DFT results

When a shorted capacitor of wurtzite ZnO (0001) between MoSi2(110) electrodes (8 cation planes thick, tetragonal MoSi2 strained to fit the film, abrupt single-domain model) is calculated with r2SCAN+rVV10 (remark: not checked against measurements; the electrode is strained by up to 5.6%), the mid-film strain along the film normal, referenced to bulk with identical in-plane lattice constants is 0.2 %.
When a shorted capacitor of wurtzite Zn0.67Mg0.33O (0001) between Mo(110) electrodes (8 cation planes thick, ordered alloy with zigzag chains of the rarer cation, bcc Mo strained to fit the film, single domain) is calculated with r2SCAN+rVV10 (remark: not checked against measurements; the electrode is strained by up to 5.3%; an interface reacted), the mid-film strain along the film normal, referenced to bulk with identical in-plane lattice constants is 0.3 %.